Calculated properties

According to r²SCAN+rVV10, the reaction SiMe2(C2H4CF3)(NMe2) → C7H15F3NSi* + H* (by C-H scission, on the surface's metal atoms; SiMe2(C2H4CF3)(NMe2) = (dimethylamino)dimethyl(3,3,3-trifluoropropyl)silane) on bare (100) face of TiN (1.16 nm² cell) has a dTS(C–H) of the bond cleaved in the reaction of 1.67 Å, a lower bound on the imaginary frequency along the reaction coordinate at the transition state of 1009 cm⁻¹ and a zero-point vibrational energy (ZPVE) correction to the transition-state energy vs separated reactants of -0.13 eV.
According to r²SCAN+rVV10, the reaction Hf(MeCp)2Me(OMe) → C14H19HfO* + H* (by C-H scission; Hf(MeCp)2Me(OMe) = methoxo(methyl)bis(methylcyclopentadienyl)hafnium) on bare Pt(111) (1.07 nm² cell) (remark: its electronic state is in doubt) has a dTS(C–H) of the bond cleaved in the reaction of 1.40 Å and a lower bound on the imaginary frequency along the reaction coordinate at the transition state of 826 cm⁻¹.
According to r²SCAN+rVV10, the reaction Hf(MeCp)2Me2 → C14H19Hf* + H* (by C-H scission; Hf(MeCp)2Me2 = dimethylbis(methylcyclopentadienyl)hafnium) on bare C54-TiSi2(001) (1.57 nm² cell) (remark: the slab has a lower form) has a dTS(C–H) of the bond cleaved in the reaction of 1.52 Å, a lower bound on the imaginary frequency along the reaction coordinate at the transition state of 739 cm⁻¹ and a zero-point vibrational energy (ZPVE) correction to the transition-state energy vs separated reactants of -0.16 eV.
According to r²SCAN+rVV10, the reaction Ru(PhEt)(Et-chd) → C16H21Ru* + H* (by C-H scission; Ru(PhEt)(Et-chd) = (1-ethyl-1,4-cyclohexadiene)(ethylbenzene)ruthenium) on Cu(111) (clean surface) (1.48 nm² cell) has a dTS(C–H) of the bond cleaved in the reaction of 1.77 Å and a lower bound on the imaginary frequency along the reaction coordinate at the transition state of 710 cm⁻¹.
According to r²SCAN+rVV10, the reaction Ru(acac)3 → C15H20O6Ru* + H* (by C-H scission; Ru(acac)3 = tris(acetylacetonato)ruthenium) on Ru(0001) (clean surface) (1.57 nm² cell) has a dTS(C–H) of the bond cleaved in the reaction of 1.40 Å, a lower bound on the imaginary frequency along the reaction coordinate at the transition state of 723 cm⁻¹ and a zero-point vibrational energy (ZPVE) correction to the transition-state energy vs separated reactants of -0.26 eV.
At the r²SCAN+rVV10 level, the reaction Ru(chd)(CO)3 → C9H7O3Ru* + H* (by C-H scission; Ru(chd)(CO)3 = tricarbonyl(1,3-cyclohexadiene)ruthenium) on bare Co(0001) (0.84 nm² cell) shows a dTS(C–H) of the bond cleaved in the reaction of 1.55 Å, a lower bound on the imaginary frequency along the reaction coordinate at the transition state of 976 cm⁻¹ and a zero-point vibrational energy (ZPVE) correction to the transition-state energy vs separated reactants of -0.28 eV.
At the r²SCAN+rVV10 level, the reaction Hf(NMe2)4 → C8H23HfN4* + H* (by C-H scission, on the surface's metal atoms; Hf(NMe2)4 = tetrakis(dimethylamido)hafnium) on bare β-Mo2N(001) (1.44 nm² cell) (remark: r2SCAN+rVV10's magnetism here may be an artefact; the slab has a lower form) shows a dTS(C–H) of the bond cleaved in the reaction of 1.60 Å, a lower bound on the imaginary frequency along the reaction coordinate at the transition state of 1026 cm⁻¹ and a zero-point vibrational energy (ZPVE) correction to the transition-state energy vs separated reactants of -0.06 eV.